Computed values

| Crystal | System | Functional | Remark | Mean length of the stretching bonds [Å] |
|---|---|---|---|---|
| a-SiO2 with 4.1 surface OH sites per nm² | band of the Si-O stretch of OH bonded to Si (the 3rd highest in wavenumber of 3 such; one mode per cell) at the reacting site after the step (O)2Hf(NEtMe)2* + H2O → (O)2Hf(NEtMe)(OH)* + HNEtMe (earlier: Hf(NEtMe)4 binds at O-H and loses NEtMe as HNEtMe, then the grafted group loses NEtMe as HNEtMe to another O-H), supercell cross-section 1.5 nm² | PBEsol | one small patch, and a learned potential made the glass; the product may have lower forms | 1.650 |